Calculated properties

Within RPBE//r2SCAN+rVV10, the reaction Al* + 3 F* + 2 SiCl4(g) → Al vacancy + AlFCl2(g) + 2 SiFCl3(g) at a top Al atom (originally bonded to 5 F) on α-AlF3 (11-20) (surface area of 1.39 nm² per cell) (remark: r2SCAN+rVV10 missed its lab check on which materials etch) is found to have a ΔE_overall per atom removed of 1.71 eV.
The reaction In* + 3 CH3COOH(g) → In vacancy holding 3 H + In(CH3COO)3(g) at a top In atom (originally bonded to 5 O) on bare bixbyite In2O3(111) (1.78 nm² cell) was studied in rev-vdW-DF2//r2SCAN+rVV10 (remark: r2SCAN+rVV10 missed its lab check on which materials etch), where its ΔE_overall per atom removed equals -0.84 eV.